DFT results

4H-SiC in P6₃mc, Cᵢ center, 4H polytype, charge -1, spin 1/2, about Cs symmetry, nucleus: C with 4 Si at 1.82 to 1.92 Å, 3.7 Å from the atom with the most spin, mean of 2 alike | HSE06 | ¹³C hyperfine tensor eigenvalue with the smallest absolute value: 8.37 MHz | intermediate-magnitude principal value of the ¹³C hyperfine tensor: 8.44 MHz | ¹³C hyperfine principal value Azz (largest in magnitude): 14.4 MHz | core-polarization correction to the ¹³C Fermi-contact hyperfine coupling: -1.58 MHz
gas-phase reaction GeMe3(OCH2CF3) → GeMe3 + OCH2CF3 | a collision-limit estimate on ωB97M-V//PBE0-D3(BJ) (remark: not checked against measurements) | common logarithm of an upper bound on the high-pressure-limit rate constant in s⁻¹ at 200 °C: -24.8 | common logarithm of an upper bound on the high-pressure-limit rate constant in s⁻¹ at 300 °C: -17.0 | common logarithm of an upper bound on the high-pressure-limit rate constant in s⁻¹ at 400 °C: -11.5
zinc-blende AlAs in F-43m, interstitial H, in its lowest form at each charge | r2SCAN (remark: not checked against measurements) | relaxation volume of the defect with charge -1, electron chemical potential at the VBM: 0.6 Å³ | ΔV_rel (q = -1, EF = EC): 3.7 Å³ | minimum dE_f/dε over defect orientations for biaxial tensile strain in the (001) plane, q = -1, EF at the VBM: -10 meV/% | largest (most positive) strain derivative of the formation energy among defect orientations, (001) biaxial tension, charge state -1, Fermi level at the valence band maximum: 12 meV/% | strain derivative of the defect formation energy for uniaxial stress along [110] (tensile strain positive), charge state -1, EF at the VBM, minimum over defect orientations: -15 meV/% | upper limit over orientations of the formation energy vs. tensile strain slope, uniaxial stress along [110], charge -1, Fermi energy at the valence band edge: 27 meV/%
α-quartz SiO2 in P3221, N on O's site next to interstitial Na, charge +1, C1 symmetry | HSE06 at r2SCAN's lattice | ⟨d(N–Si)⟩ over 2 Si neighbors of the defect N: 1.723 Å
polar o-phase of Hf₀.₅Zr₀.₅O₂ (Pca2_1) with Ge substituting 6.25% of the cations and 3.12% of the O sites left vacant without charge compensation, cell and ions relaxed to zero stress, single Hf₁₅Zr₁₅Ge₂O₆₂ SQS cell, single-domain state, 1 along the long axis, 3 along P measured from the fluorite phase | HSE06 (remark: not checked against measurements) | C44: 85 GPa | C55: 73 GPa | C66: 102 GPa
Si, Ir_Si center, charge 0, spin 1/2, about C3v symmetry, nucleus: Si with 4 Si at 2.36 Å, 7.79 Å from the atom with the most spin, mean of 3 alike | DD-PBE0 on HSE06 geometries (remark: rough, as it's sensitive to the k-mesh; the isotropic part lacks core polarization) | isotropic ²⁹Si hyperfine parameter A_iso: -2.69 MHz | axial component b of the ²⁹Si hyperfine tensor (A∥ = a + 2b): -1.02 MHz
amorphous Al₂O₃ with 7.2 OH/nm², reaction O-H* + AlMe3 → O-AlMe2* + CH4 (AlMe3 = trimethylaluminium) at a full inhibitor layer of acetic acid (bound by AcOH + OH* → C2H3O2* + H2O; 5.4 per nm²), less one molecule per cell,, lateral cell area 1.11 nm², under 10 Pa of gas | transition-state theory on ωB97M-V//r2SCAN+rVV10 (remark: not checked against measurements; an unconfirmed saddle; one patch of a glass that a learned potential made; the reference layer relaxed to a lower form; the slab has a lower form; with estimated vibrations) | Arrhenius activation energy at 250 °C, relative to the adsorbed state: 1.28 eV | log10[k(250 °C)/s⁻¹] for the adsorbed precursor state reacting: 0.7 | lg(k_rev/s⁻¹), T = 250 °C: -7.6 | base-10 logarithm of the reactive sticking coefficient, 250 °C: -4.1
cubic GaAs in F4̄3m, (110) cleavage, cleaved between atomic layers 2.00 Å apart, each surface terminated by both Ga and As | r2SCAN (remark: on a k-mesh that may miss the band edges) | theoretical band gap at a rigid opening of 1.05 Å: 0.45 eV | theoretical band gap at a rigid opening of 1.4 Å: 0.36 eV | theoretical band gap at a rigid opening of 1.9 Å: 0.31 eV | theoretical band gap at a rigid opening of 2.6 Å: 0.34 eV | theoretical band gap at a rigid opening of 3.6 Å: 0.32 eV
O vacancy near the monoclinic-HfO₂(001)/amorphous-SiO₂ interface, 3.4 Å into the amorphous SiO2 from interface 1, at a site bonded to 2 Si, Fermi level at the VBM of monoclinic HfO2, against O2 molecules | r2SCAN (remark: one site in one model; not checked against measurements) | E^f (q = +2): 3.14 eV | E^f (q = +1): 4.94 eV | E^f (q = 0): 6.29 eV | E^f (q = -1): 11.37 eV | E^f (q = -2): 16.38 eV
the gas-phase reaction SiH2I2 + H2O → SiHI2(OH) + H2 | transition-state theory on ωB97M-V//PBE0-D3(BJ) (remark: not checked against measurements; the barrier from the reactants' complex may be much higher) | log10 of the pseudo-first-order rate coefficient (s⁻¹) at 200 °C under 100 Pa of the co-reactant: -12.4 | log10 of the pseudo-first-order rate coefficient (s⁻¹) at 300 °C under 100 Pa of the co-reactant: -9.7 | log10 of the pseudo-first-order rate coefficient (s⁻¹) at 400 °C under 100 Pa of the co-reactant: -7.8
Gd-doped wurtzite Al₀.₈₃Sc₀.₁₇N with Gd on 12.5% of cation sites, σ = 0, single SQS configuration, Al₃₄Sc₈Gd₆N₄₈ | r2SCAN+rVV10 | average effective coordination number of Al: 3.9 | mean interatomic distance from Al to its bonded neighbors: 1.912 Å | average effective coordination number of Gd: 4.1 | mean interatomic distance from Gd to its bonded neighbors: 2.236 Å | average effective coordination number of Sc: 3.9 | mean interatomic distance from Sc to its bonded neighbors: 2.081 Å
3-atom silver cluster on the (111) surface of silver, no chemical reaction with the support | RPBE (remark: the same calculation in r2SCAN+rVV10 missed its lab check) | energy of the heaped or upright form less the flat-lying form: 0.32 eV